Simulation summary

We ran RPA@r2SCAN on In<sub>2</sub>Ni<sub>2</sub>BiSb (indium nickel bismuth antimonide) (space group P-4m2) and found that its InNiSb–InNiBi mixing energy (F-43m endmembers as reference) is -3.779 meV atom⁻¹.